DFT results

Q: What does MACE-MPA-0 (machine-learned potential) give for ZnSnO3 (Ibam)?
A: The volume per atom is 18.2 Å³/atom.

Q: What does DFT-PBE give for lithium gold iodide (Li3AuI4) (I4/mmm, No. 139)?
A: The ρ_calc is 5.372 g/cc, the avg. NN distance rNN is 2.932 angstrom, the a is 5.855 angstrom, the lattice constant c is 13.08 angstrom and the mean distance between the I site and its first-shell neighbors is 3.003 angstrom.

Task: estimate the GW (G0W0@LDA) result for wurtzite MgO.
Answer: calculated energy gap 6.00 eV
Experimentally, MgO (Fm-3m) has a band gap of 7.8 eV (direct).

Task: estimate the PW91 result for intermetallic HfZr (P-6m2, No. 187).
Answer: average DOS within approximately ±0.2 eV of the Fermi level 0.888 states/eV per atom and Fermi velocity averaged over the Fermi surface 3.248 10⁵ m/s